First-principles data

compound, system, functional, remark, result
isolated Ge⁰–Ta⁰ atom pair, "lowest electronic state found, head-on collision, by centre-of-mass energy", scalar-relativistic Hartree-Fock, "not checked against measurements; lacks spin-orbit coupling, which matters here", distance of closest approach r0 at E = 1 eV 2.037 Å; distance of closest approach r0 at E = 3 eV 1.901 Å; distance of closest approach r0 at E = 10 eV 1.665 Å; distance of closest approach r0 at E = 30 eV 1.417 Å; distance of closest approach r0 at E = 100 eV 1.131 Å
isolated F⁰–Bi⁰ atom pair, "lowest electronic state found, head-on collision, by centre-of-mass energy", scalar-relativistic CCSD(T), not checked against measurements, distance of closest approach r0 at E = 300 eV 0.751 Å; distance of closest approach r0 at E = 1000 eV 0.527 Å; distance of closest approach r0 at E = 3000 eV 0.3575 Å